{"compound": "zinc-blende carborundum", "system": "Mn_Si defect, charge state +1, 2 unpaired electrons", "method": "HSE06 (partly with r2SCAN force constants) + T-matrix", "remark": "not checked against measurements; the defect's scattering is probably a little low; a charged defect's resonance can depend on the cell's size; leaves out scattering by the defect's spin or reorientation; from a small supercell, whose images affect the defect strongly", "f_res,min from the phonon scattering phase shifts, sharp or broad resonance [THz]": 6.9}
{"compound": "amorphous In-Ga-Zn oxide (In:Ga:Zn = 1:4:1)", "system": "Ga atom (bonded to 4 O at 1.83 to 1.90 Å), defect-free, quenched sample 8", "method": "HSE06 on r2SCAN geometries", "remark": "such values missed their lab check; a learned potential made the glass", "⁷¹Ga quadrupole coupling constant (C_Q) [MHz]": 12.3}
{"compound": "an O vacancy near the interface of amorphous Al2O3 on bixbyite In2O3(001)", "system": "4.8 Å into the bixbyite In2O3 from interface 2, at a site bonded to 4 In", "method": "TASK", "remark": "one site in one model; shallow levels aren't counted", "most stable charge state for E_F at the bixbyite In₂O₃ VBM [e]": 2, "charge state of lowest formation energy with E_F at the CBM of In₂O₃ in the bixbyite structure [e]": 0.00}
{"compound": "shorted capacitor of monoclinic (P21/c) ZrO2 (001) between Ni(001) electrodes", "system": "8 cation planes thick, clamped to the polar phase's lattice, twofold axis a along the polar phase's long axis, fcc Ni strained to fit the film, abrupt single-domain model, at the narrower of its two interfaces", "method": "r2SCAN+rVV10", "remark": "not checked against measurements", "interplanar distance from the film's interfacial cation layer to the nearest electrode plane [Å]": 2.59, "buckling of the first electrode layer [Å]": 0.37, "Q_Bader/A of the electrode's nearer half [e/nm²]": 0.65, "mean magnetic moment in the electrode's first plane [μB]": 0.70, "average net Bader charge of the outermost O in the film [e]": -1.26, "largest outward offset of the film's O from its terminal cation layer [Å]": 1.12}
{"compound": "amorphous HfO2 between W(110) electrodes with 6.2 more O per nm²", "system": "Hf atom (bonded to 6 O at 2.05 to 2.42 Å and 1 N at 2.10 Å; bonded to the added N; 3.0 Å into the amorphous HfO2 from the electrode's outer plane) at N on O's site (1.3 Å outside the electrode's outer plane) in a stack", "method": "LAK ΔSCF on r2SCAN geometries", "remark": "atoms' shifts narrowly missed their lab check; one small model of the interface; the stack has a lower, rebuilt form; without the defect, a final state screened by an electron from the metal, up to 1 eV under the poorly screened one; a final state screened by an electron from the metal, up to 1 eV under the poorly screened one; the frozen core made Hf's shifts 21% too large in test molecules", "defect-induced shift in the Hf 4f binding energy of the same atom [eV]": -0.34}
{"compound": "adsorbed H₂ on Al₃Sc(111) (mixed Al/Sc termination, CH₃ precoverage 8.6 nm⁻²)", "system": "surface cell area 1.16 nm²", "method": "RPBE//rev-vdW-DF2", "remark": "the same calculation in rev-vdW-DF2 missed its lab check on clean surfaces; it binds differently on the clean surface", "ΔE_ads relative to the clean surface (positive = weaker adsorption) [eV]": 0.11}
{"compound": "surface step Al(C₂H₅)Cl* → AlCl* + C₂H₅* on aluminum/copper-terminated η2-CuAl(001), cell axes b < c < a", "method": "rev-vdW-DF2", "remark": "this method puts whole depositions too far uphill", "ΔE of reaction with adsorbates at infinite separation [eV]": 0.00}
{"compound": "amorphous indium gallium zinc oxide with an atomic ratio of In:Ga:Zn = 1:2:1", "system": "O atom (bonded to 2 Ga and 1 Zn; 3.40 Å from the defect) at an O vacancy (charge +2; the missing O was bonded to 2 In and 1 Ga; nearest metals Ga at 2.4 Å, In at 2.4 Å, In at 2.4 Å, Zn at 3.0 Å and In at 3.6 Å)", "method": "HSE06 on r2SCAN geometries", "remark": "such values missed their lab check; a learned potential made the glass", "¹⁷O quadrupole coupling constant (C_Q) [MHz]": 4.68}
{"compound": "magnesium monoxide", "system": "B_Mg-B_Mg complex, charge +2, atom: Mg with 6 O at 2.00 to 2.19 Å and 1 B at 2.41 Å, 2.4 Å from the defect", "method": "r2SCAN ΔSCF", "remark": "such values missed their lab check, which had only other elements; the frozen core may make Mg's shifts 10 to 20% too large", "ΔE_B(Mg 2p) relative to the perfect crystal [eV]": 0.93, "initial-state contribution to the Mg 2p core-level shift relative to the perfect crystal [eV]": 0.95, "core-hole screening component of the magnesium 2p XPS chemical shift vs. the defect-free crystal [eV]": -0.02}
{"compound": "RuH(PF₃)(a) → RuH(a) + PF₃(a), RuAl(110), Al/Ru termination", "method": "RPBE//rev-vdW-DF2", "remark": "this method puts whole depositions too far uphill; a ligand is bound by another atom than usual", "ΔE of reaction with adsorbates at infinite separation [eV]": -0.01}
{"compound": "an extra N atom in amorphous Ta50N32O18", "system": "mean over cells, at the highest saddle of the easiest endless path", "method": "r2SCAN", "remark": "a learned potential made the glass", "distance from N to the nearest host atom [Å]": 1.98, "nitrogen coordination number": 3.7}
{"compound": "a-Si₃N₄ with 4.3 F/nm² and 4.3 NH/nm²", "system": "Ga atom (bonded to 3 C, and to N of the surface) of intact adsorbed GaMe3, at a coverage of 0.86/nm²", "method": "PBEsol ΔSCF on r2SCAN+rVV10 geometries", "remark": "its lab check passed, but had no case like this; one small patch, and a learned potential made the glass; the surface is metastable, as it has a lower form; its calibration, in a metal, may not carry over", "Ga 2p3/2 core ionization energy (relative to the vacuum level of the surface with no adsorbate, calibrated using one experimental peak) [eV]": 1120.83}
{"compound": "AlN with dual cation substitution by Zn (16.7%) and Zr (16.7%) in the layered-hexagonal (h-BN-type) phase, layers held planar", "system": "ε_xx = ε_yy = +2% referred to the wurtzite phase's (0001) plane, one SQS realization, Al₃₂Zn₈Zr₈N₄₈", "method": "r2SCAN+rVV10", "N effective coordination number": 3.7, "mean bond length around N [Å]": 1.926}
{"compound": "decomposition of Co(CO)₄* to Co(CO)₃* + CO* on H-covered Co/Si-terminated CoSi(100) at 12.8 H/nm²", "system": "surface cell area 1.17 nm²", "method": "optB88-vdW//rev-vdW-DF2", "remark": "the same calculation in rev-vdW-DF2 missed its lab check on clean surfaces' barriers; the layer rearranges into a higher form than its reference, and a lower one may exist; it may split as it lands; further bonds break past the saddle", "energy barrier for the surface reaction from the adsorbed initial state [eV]": 0.21}
{"compound": "gallium mononitride", "system": "Bi_Ga defect, charge state +2", "method": "r2SCAN + T-matrix", "remark": "not checked against measurements; the defect's scattering is probably a little low; a charged defect's resonance can depend on the cell's size", "f_res,min from the phonon scattering phase shifts, sharp or broad resonance [THz]": 2.9}
{"compound": "the reaction SiCl3F* → SiCl3* + F* on Si-terminated HfSi(210) (axes b < c < a)", "method": "RPBE//rev-vdW-DF2", "remark": "not checked against measurements", "ΔE of reaction with adsorbates at infinite separation [eV]": -1.50}
{"compound": "theta-TaN(0001) terminated by Ta", "system": "ordered monolayer of the amine C8H19N (R-NH2 → RNH2*, R = octyl)", "method": "r2SCAN+rVV10 on rev-vdW-DF2 geometries", "remark": "not checked against measurements; the uncoated surface has a lower, rebuilt form; a small difference, which magnifies errors", "ΔE_rxn per additional molecule for a coverage change from 3.84 to 4.48 nm⁻² (exothermic if negative) [eV]": -1.4, "ΔE_rxn per additional molecule for a coverage change from 4.48 to 5.38 nm⁻² (exothermic if negative) [eV]": -1.1}
{"compound": "dimerized silicon (100)-(2×1) with one Si–H bond per dimer atom", "system": "reaction Si-H* + Ta(OEt)5 → Si-Ta(OEt)4* + EtOH (ligand exchange on a hydrogen-ended surface), 1.18 nm² supercell", "method": "HSE06-D3(BJ)//r2SCAN+rVV10", "remark": "crowded by its periodic images; its k-points omit Γ, so the gap may be too wide", "calculated thin-slab band gap including surface states at the transition state [eV]": 2.11}
{"compound": "the reaction MoO2Br2(g) + 3 SiHCl3(g) + 5 H2(g) → MoSi2(s) + SiBr2(g) + 9 HCl(g) + 2 H2O(g)", "method": "rev-vdW-DF2", "remark": "this method missed its lab check, putting depositions too far uphill", "electronic energy of reaction [eV]": 5.86, "reaction free energy at 200 °C with each gas at 1 bar [eV]": 3.96, "reaction free energy at 300 °C with each gas at 1 bar [eV]": 3.51, "reaction free energy at 400 °C with each gas at 1 bar [eV]": 3.07}
{"compound": "amorphous indium gallium zinc oxide with an atomic ratio of In:Ga:Zn = 5:1:3", "system": "O atom (bonded to 2 In and 2 Zn; 3.42 Å from the defect) at an O vacancy (charge 0; the missing O was bonded to 1 In, 1 Ga and 1 Zn; nearest metals Ga at 1.4 Å, Zn at 1.6 Å, In at 2.1 Å, Zn at 3.3 Å and Zn at 3.4 Å)", "method": "r2SCAN", "remark": "such values missed their lab check; a learned potential made the glass", "¹⁷O quadrupole coupling constant (C_Q) [MHz]": 3.98, "asymmetry parameter of the nuclear quadrupole interaction": 0.29}
{"compound": "non-polar orthorhombic (Pbcn) HfO2 with Se on 3.12% of the anion sites", "system": "σ = 0, Hf₃₂O₆₂Se₂ supercell", "method": "PBEsol", "remark": "not checked against measurements", "calculated E_gap (counting any defect levels) [eV]": 2.66}
{"compound": "bare NiSi (010) substrate (Pnma axes, b < a, c)", "system": "surface Ni atom (bonded to 4 Si, and to W of the adsorbate; 0.1 Å above the adsorbate-free surface's top heavy atom) beside intact adsorbed W(NtBu)2(NMe2)2, at a coverage of 0.44/nm²", "method": "PBEsol ΔSCF on r2SCAN+rVV10 geometries", "remark": "its lab check passed, but had no case like this; the thin slab distorts; the surface is metastable, as it has a lower form; partly dissociated, with a bond stretched by over 18%", "Ni 2p3/2 BE shift from the substrate signal [eV]": -0.44}
{"compound": "amorphous indium gallium zinc oxide with an atomic ratio of In:Ga:Zn = 2:3:1", "system": "O atom (bonded to 1 In and 2 Ga; 3.81 Å from the defect) at an O vacancy (charge 0; the missing O was bonded to 1 In and 2 Ga; nearest metals Ga at 1.6 Å, In at 1.7 Å, Ga at 2.2 Å, Zn at 2.9 Å and In at 3.1 Å)", "method": "r2SCAN", "remark": "not checked against measurements; a learned potential made the glass; with the core hole its sign may differ", "O 1s XPS binding energy shift (initial-state approximation) referenced to the mean of all O sites in the defect-free film [eV]": -0.30, "O 1s binding energy shift in the initial-state approximation, relative to the same atom without the defect [eV]": -0.15}
{"compound": "interstitially incorporated C close to where the Al₂O₃ film meets the 4H-SiC(0001) substrate", "system": "C-face (0001̄) 4H-SiC/a-Al₂O₃ interface 2, 1.7 Å into the Al₂O₃, 1 Al + 2 O bonds when charged 0, 2 Al + 1 O bonds when charged -4", "method": "HISS", "remark": "one site in one model; includes a wider rearrangement of the stack; its rebonding leaves an atom further out short of a bond; involves a charge that breaks a bond of the interface's own; the defect moves or rebonds away from this site; not converged with the cell's size; the same calculation in HSE06 missed its lab check", "0/-1 trap level above the valence band edge of 4H-SiC [eV]": 1.34, "-1/-2 trap level above the valence band edge of 4H-SiC [eV]": 1.48}
{"compound": "fluorinated anatase TiO2(101), with 10.3 F per nm²", "system": "reaction Ti* + F* + HCOOH(g) → Ti(HCOO)* + HF(g) at a top Ti atom (originally bonded to 4 O and 2 F), 1.16 nm² cell", "method": "HSE06-D3(BJ)//r2SCAN+rVV10", "remark": "not checked against measurements", "ΔE of ligand uptake [eV]": 0.40}
{"compound": "ferroelectric o-phase (Pca21) Hf₀.₅Zr₀.₅O₂ (001) layer between two grounded Ti-terminated TiN (111) contacts", "system": "8 cation planes thick, ordered alloy, rock-salt TiN strained to fit the film, abrupt single-domain model, polarization counted from cubic fluorite, with Ta in place of all the outermost cations and 1/2 O added for each outermost cation at its top interface, at the top electrode", "method": "PBEsol on r2SCAN+rVV10 geometries", "remark": "the same calculation in r2SCAN+rVV10 missed its lab check; includes any change in the interface's bonding", "change in electron barrier height on polarisation reversal (pointing away from the electrode minus towards it) [eV]": 0.16}
{"compound": "interstitial Sn in amorphous ZrB₂", "system": "initially placed in the largest voids and relaxed, averaged over sites", "method": "PBEsol on r2SCAN geometries", "remark": "the same calculation in r2SCAN missed its lab check; a learned potential made the glass; other atoms move most in some hops; single hops understate the barrier to diffusion", "lowest single-hop migration barrier [eV]": 3.32, "E_sol at the TS of the minimum-barrier hop (vs. bulk Sn) [eV]": 5.00}
{"compound": "second intermediate in the aqueous cleavage of the Si-N bond of Si(OSiH3)(NH2)2-NHSiH3 (a cluster model of silicon oxynitride) by HF2⁻ with NH4⁺", "system": "3 further explicit waters, etchant at 1 mol/L, its parts already together, associative path; at this point: adduct", "method": "ωB97M-V/SMD//B3LYP-D4", "Si-N Wiberg bond order (bond to the leaving group)": 0.82, "IAO partial charge of the central Si [e]": 1.83, "IAO atomic charge on the departing N atom [e]": -1.17, "Wiberg bond index of the newly formed Si–F bond": 0.48}
{"compound": "gaseous IrCp", "system": "name: (cyclopentadienyl)iridium", "method": "binary-encounter-Bethe (BEB) theory on G0W0 levels//ωB97X-D3(BJ)", "remark": "not checked against measurements", "total electron ionization cross section at 8 eV [Å²]": 0.560, "total electron ionization cross section at 10 eV [Å²]": 2.09, "total electron ionization cross section at 12 eV [Å²]": 3.90, "total electron ionization cross section at 15 eV [Å²]": 6.63, "total electron ionization cross section at 20 eV [Å²]": 11.0, "total electron ionization cross section at 30 eV [Å²]": 16.7}
{"compound": "elementary step CoH(PF₃)₄* ⟶ CoH(PF₃)₃* + PF₃* on CoSi₂(111) (Si termination) precovered with 2.7 N(CH₃)₂/nm²", "system": "surface cell area 1.49 nm²", "method": "harmonic transition-state theory on RPBE//rev-vdW-DF2", "remark": "may be too fast, as any rise to the separated fragments isn't counted; the reactant is unbound in this method, so this means little", "log10 of the rate constant of the forward reaction in s⁻¹ at 200 °C": -5.1, "log10 of the rate constant of the forward reaction in s⁻¹ at 300 °C": -1.8, "log10 of the rate constant of the forward reaction in s⁻¹ at 400 °C": 0.5}
{"compound": "Al4Sb3As", "space_group": "P-43m", "system": "N on As's site, an ordered alloy", "method": "DD-RSH-CAM", "remark": "a further charge may be stable", "only stable charge state [e]": 0.00}
{"compound": "aqueous Si–H hydrolysis on silicon with H₃PO₄ as promoter (cluster model: Si(SiH₃)₂(OH)-H)", "system": "associative attack at 1 molar etchant, with 3 more water molecules included explicitly", "method": "PBE0-D3(BJ)/SMD//B3LYP-D4", "remark": "this method missed its lab check", "Δ‡G at 25 °C (greatest increase from the reactants or any preceding local minimum) [kJ mol⁻¹]": 97.9, "decadic logarithm of the Eyring–Polanyi rate per bond in s⁻¹ at 25 °C with etchant at 1 mol dm⁻³": -4.4}